Calculated properties

atomic chlorine adsorbed on Al-terminated NiAl(100) was studied in RPBE//rev-vdW-DF2 (remark: the same calculation in rev-vdW-DF2 missed its lab check on binding energies), where its harmonic free energy of adsorption at 10 Pa (200 °C) equals -2.89 eV, its harmonic free energy of adsorption at 10 Pa (300 °C) equals -2.69 eV and its harmonic free energy of adsorption at 10 Pa (400 °C) equals -2.49 eV.